Calculated properties

[DFT (LDA)] Ga,F-codoped monoclinic Hf0.5Zr0.5O2 (P21/c) with Ga on 6.25% of cation sites and F on 3.12% of anion sites, stress-free, one quasi-random Hf15Zr15Ga2O62F2 cell (remark: not checked against measurements): average ion-clamped dielectric constant ε∞ = 5.03